Computed values

crystal & symmetry & case & method & remark & result \\
\hline
NNbO3Zr & P21 & neutral V_N, 24-atom cell & r²SCAN+D3(BJ) & - & net magnetic moment of the simulation cell (spin only) 1 μB; maximum site-projected spin moment 0.408 μB \\
AlN & F-43m & Ru_Al, 3.7% Ru & r2SCAN & doubtful: the run may have ended in a false, metastable or unconverged electronic or spin state & net magnetic moment of the simulation cell (spin only) 5 μB; maximum site-projected spin moment 2.679 μB \\
FNaNiO4S & C2/c & neutral V_F, 32-atom cell & r2SCAN & not the ground state & net magnetic moment of the simulation cell (spin only) 7 μB; maximum site-projected spin moment 1.726 μB \\
O8SiTi3 & Pm & vanadium at the Ti position (site 3 of 3), 1 in 6 & PBEsol & - & net magnetic moment of the simulation cell (spin only) 1 μB; maximum site-projected spin moment 0.698 μB \\
H6Li4Ru & R-3c & neutral V_Li (8-fold site), 44-atom cell & HSE06 & - & net magnetic moment of the simulation cell (spin only) 1 μB \\
Ba4HfO6 & R-3c & Sb_Hf, 1 in 4 & PBEsol & - & net magnetic moment of the simulation cell (spin only) 1 μB; maximum site-projected spin moment 0.178 μB \\
Hg3S5Se3Zn5 & P3m1 & neutral V_Hg (site 3 of 3), 48-atom cell & r2SCAN & doubtful & net magnetic moment of the simulation cell (spin only) 0.222 μB; maximum site-projected spin moment 0.052 μB \\
AgCsF6Zr & P312 & neutral F_i, 27-atom cell & r2SCAN & - & net magnetic moment of the simulation cell (spin only) 1 μB; maximum site-projected spin moment 0.565 μB \\
CdMgO4Zn2 & I-4 & neutral V_Mg, 32-atom cell & r²SCAN+rVV10 & - & net magnetic moment of the simulation cell (spin only) 2 μB; maximum site-projected spin moment 0.436 μB \\
F6KMnRb2 & I4/m & neutral V_F (4-fold site), 30-atom cell & r²SCAN+rVV10 & - & net magnetic moment of the simulation cell (spin only) 13 μB; maximum site-projected spin moment 4.246 μB \\
Br6CaRb4 & R-3c & neutral V_Rb (6-fold site), 44-atom cell & r2SCAN & - & net magnetic moment of the simulation cell (spin only) 0.998 μB; maximum site-projected spin moment 0.073 μB \\
Al2As2Sr & R-3m & Ge_Al, 1 in 14 & BEEF-vdW & - & net magnetic moment of the simulation cell (spin only) 0.997 μB; maximum site-projected spin moment 0.111 μB \\
AgBC4N4 & P-43m & Cl_C, 1 in 12 & LDA & - & net magnetic moment of the simulation cell (spin only) 1 μB; maximum site-projected spin moment 0.314 μB \\
Hf3N8Si3 & C2 & neutral V_N (site 3 of 4), 28-atom cell & r2SCAN & - & net magnetic moment of the simulation cell (spin only) 0.999 μB; maximum site-projected spin moment 0.302 μB \\
CSi & - & P_Si in a sheet, 6.25% P & TASK & - & net magnetic moment of the simulation cell (spin only) 1 μB; maximum site-projected spin moment 0.257 μB \\
AuCuF5 & C2/c & neutral V_F (next to 1 Au), 28-atom cell & rVV10 & - & net magnetic moment of the simulation cell (spin only) 3 μB; maximum site-projected spin moment 0.691 μB \\
LiNbO3-type O3TiZn & - & Mg_Ti, 25% Mg & PBEsol & - & net magnetic moment of the simulation cell (spin only) 2 μB; maximum site-projected spin moment 0.335 μB \\
thortveitite (O7Sc2Si2) & C2/m & Mn_Si, 1 in 6 & rSCAN & - & net magnetic moment of the simulation cell (spin only) 3 μB; maximum site-projected spin moment 2.610 μB \\
Br6CsLi2Y & P1 & Zn_Li (site 2 of 2), 1 in 6 & PBEsol & - & net magnetic moment of the simulation cell (spin only) 1 μB; maximum site-projected spin moment 0.336 μB \\
F4Zr & I41/amd & Ta_Zr, 1 in 8 & AM05 & - & net magnetic moment of the simulation cell (spin only) 1 μB; maximum site-projected spin moment 0.738 μB \\
Al4As6BIn & P3m1 & Sn_As (site 4 of 6), 1 in 24 & PBE0-1/3 & doubtful & net magnetic moment of the simulation cell (spin only) 0.500 μB; maximum site-projected spin moment 0.032 μB \\
Ba2O7Ta2 & Cmcm & neutral V_Ba (12-fold site), 44-atom cell & PBEsol & doubtful & net magnetic moment of the simulation cell (spin only) 0.225 μB; maximum site-projected spin moment 0.021 μB \\
BBr2O3RbZn2 & R32 & neutral V_B, 36-atom cell & r2SCAN & - & net magnetic moment of the simulation cell (spin only) 3 μB; maximum site-projected spin moment 0.889 μB \\
CoIN2O2 & Pnma & S_N (site 1 of 2), 1 in 16 & rVV10 & doubtful: the cell isn't fully relaxed & net magnetic moment of the simulation cell (spin only) 1 μB; maximum site-projected spin moment 0.258 μB \\